{"formula": "W(110) (clean surface)", "case": "reaction [C2H5O]* + Mo(PhEt)2 → [C2H5O]Mo(PhEt)* + PhEt (Mo(PhEt)2 = bis(ethylbenzene)molybdenum) at a full inhibitor layer of ethanol (bound by EtOH → C2H5O* + ½ H2; 6.7 per nm²), surface cell area 1.48 nm², p = 10 Pa", "xc": "transition-state theory on rev-vdW-DF2//r²SCAN+rVV10", "remark": "not checked against measurements; from a constrained structure, not a true saddle; its electronic state is in doubt; the final products' energy is unknown; with estimated vibrations", "log10 of the net rate per site in s⁻¹, ignoring competing reactions (150 °C)": -64.2, "log10 of the net rate per site in s⁻¹, ignoring competing reactions (250 °C)": -52.5, "log10 of the net rate per site in s⁻¹, ignoring competing reactions (350 °C)": -44.5}